With PBE, we obtain for β-Nb2N a density of states within about 0.2 eV of the Fermi level of 0.406 states/eV per atom. Calculations on PbSrHf2O6 (No. 123) with PBE (remark: doubtful) yield an electron effective mass of 0.83 m_e. With RPBE, we obtain for Cd4Sb2O (No. 139) a density of states within about 0.2 eV of the Fermi level of 0.258 states/eV per atom. With PBEsol, we obtain for Zr4HfO10 (No. 166) (biaxial ε∥ = +2%, (0001) plane) a strain normal to the (0001) plane of -2.344 %. Calculations on InIO3 (P63) with PBE (remark: doubtful) yield a formation energy of -0.39 eV/atom. Calculations on Cr3MnS4 (No. 10) with PBEsol (remark: not the ground state) yield a volume of 13.4 Å³/atom. Calculations on ZnTiCO (No. 160) (biaxial ε∥ = +1%, (10-10) plane) with PET-OMat-S (machine-learned potential) yield a lowest optical phonon at the zone centre (negative if imaginary) of 133.4 cm⁻¹. Calculations on ZnCuTe2 (P4/mmm) with PBEsol yield a formation energy of -0.06 eV/atom. With PET-OMat-S (machine-learned potential), we obtain for rock-salt SnSe (Fm-3m) (+1.5% uniaxial strain along [001]) an energy relative to the unstrained cell of 2.048 meV/atom and a uniaxial stress, positive in tension of 1.542 GPa. With PBEsol, we obtain for NbTa3Si4 (Pmmm) (at 20 GPa) a density of states within about 0.2 eV of the Fermi level of 0.398 states/eV per atom. With PBEsol, we obtain for RuNbO4 (No. 65) a volume of 11.0 Å³/atom. With PET-OMAD-S (machine-learned potential), we obtain for KCaWNbO6 (No. 216) (at a pressure of 5 GPa) a volume of 12.1 Å³/atom.